First-principles data

| crystal | space group | method | result |
|---|---|---|---|
| K3CuMo2O8 | C2/c | r2SCAN | D_calc 3.56 g/cm3; energy above the convex hull of competing phases 52 meV atom⁻¹; cohesive energy 4.90 eV per atom |
| In2ThO4 | P4/mmm | r2SCAN | ΔEf -2.61 eV per atom |